vdW-DF3-opt1 predicts that Mg5ZnS2Se2Te2 (P1) has a theoretical bandgap of 1.63 eV.